Computed values

* GaLaLi$_{2}$ (Fm$\bar{3}$m, No. 225): DFT-PBE (remark: doubtful) density of states within about 0.2 eV of the Fermi energy 0.289 states/eV per atom
* GaBNSb (Pmn21): DFT-PBEsol density of states within about 0.2 eV of the Fermi energy 0.101 states/eV per atom, Hill shear modulus 74.64 GPa, Young's modulus E in the Hill approximation 184.1 GPa, Poisson's ratio (Voigt–Reuss–Hill average) 0.233, polycrystalline longitudinal sound velocity 5.916 km/s, isotropic aggregate V$_{S}$ 3.490 km/s
* WTi (Pm$\bar{3}$m, No. 221), (001) in-plane biaxial strain of +1%, no out-of-plane cell relaxation: PET-OMAD-S (machine-learned potential) lowest ω$_{opt}$(Γ) (< 0 if imaginary) 252.8 cm^-1
* NbYB$_{4}$ (Pmmm, No. 47): DFT-PBEsol density of states within about 0.2 eV of the Fermi energy 0.130 states/eV per atom